Computed values

r2SCAN on HSE06 geometries run on AlN, v_N-Hf_Al, charge -1, spin 1/2, about C1 symmetry, nucleus: Al with 3 N at 1.92 to 1.95 Å, 2.76 Å from the atom with the most spin finished: ²⁷Al quadrupolar coupling constant = -8.51 MHz, integrated spin magnetization in the atom's Voronoi volume = 0.048 electrons